| Compound | Symmetry | Case | Method | Remark | Result |
|---|---|---|---|---|---|
| monoclinic gallium(III) sulfide | Cc, #9 | Al(Ga) defect (site 1 of 2), site fraction 1/16 | r2SCAN | - | lattice parameter a 11.26 Å; b-axis length 6.460 Å; unit cell dimension c 7.057 Å; average distance from the dopant site to its 4 nearest neighbors 2.270 Å; ΔV_atom/V_atom -0.015 % |
| Ag5Bi2O6 | P-31m | Cu substituting for Ag (3-fold site), 1 in 15 | r2SCAN | - | lattice parameter a 6.053 Å; unit cell dimension c 6.440 Å; average distance from the dopant site to its 3 nearest neighbors 1.896 Å; ΔV_atom/V_atom -0.990 % |
| BaZnOS | P3m1 | - | r2SCAN | - | lattice parameter a 4.021 Å; unit cell dimension c 6.125 Å |
| U4B3C5 | Pmm2, #25 | - | r2SCAN | - | lattice parameter a 3.233 Å; b-axis length 3.645 Å; unit cell dimension c 11.80 Å |
| AgCo2GaF8 | Cmmm, #65 | Zn(Ag) defect, site fraction 1/4 | r2SCAN | not the ground state | lattice parameter a 6.693 Å; b-axis length 6.771 Å; unit cell dimension c 6.516 Å; average distance from the dopant site to its 6 nearest neighbors 2.054 Å; ΔV_atom/V_atom -1.559 % |
| Ta3Zn2N | P4_132, #213 | - | r2SCAN | - | lattice parameter a 6.951 Å; mass density 13.60 g/cm^3; ⟨d_NN⟩ 2.301 Å; minimum distance between any two atoms 2.169 Å |
| Be2Si2P3As | C2, #5 | Te(As) defect, site fraction 1/6 | r2SCAN | - | lattice parameter a 11.56 Å; b-axis length 5.191 Å; unit cell dimension c 5.172 Å; average distance from the dopant site to its 4 nearest neighbors 2.497 Å; ΔV_atom/V_atom 0.918 % |
| cadmium germanium phosphide chalcopyrite | - | Na(Cd) defect, site fraction 1/10 | r2SCAN | - | lattice parameter a 5.801 Å; unit cell dimension c 10.73 Å; average distance from the dopant site to its 4 nearest neighbors 2.644 Å; ΔV_atom/V_atom 0.504 % |
| Sc3PdO | - | film, in (100) orientation,, ~9 Å thick, indexed on the ordered crystal's axes | PBEsol | - | lattice parameter a 6.028 Å; b-axis length 8.769 Å; ⟨d_NN⟩ 2.266 Å; distance between the outermost atomic planes 8.105 Å |
| Hf2ZrC2N | P3m1, #156 | B(C) defect (next to 6 Hf), 25% B-doped | r2SCAN | - | lattice parameter a 3.284 Å; unit cell dimension c 8.101 Å; average distance from the dopant site to its 6 nearest neighbors 2.361 Å; ΔV_atom/V_atom 1.765 % |
| rhombohedral AlBiO3 | R3c | Bi-site Ir, dopant: Ir, 25% | HSE06 | - | lattice parameter a 5.283 Å; unit cell dimension c 13.38 Å; average distance from the dopant site to its 6 nearest neighbors 2.122 Å; ΔV_atom/V_atom -3.089 % |
| W4MoS6Te4 | - | Cl(S) defect (site 2 of 6) in a sheet, site fraction 1/18 | r2SCAN | - | lattice parameter a 3.330 Å; b-axis length 28.78 Å; distance between the outermost atomic planes 4.021 Å; average distance from the dopant site to its 3 nearest neighbors 2.521 Å; change in the in-plane area per atom 0.700 % |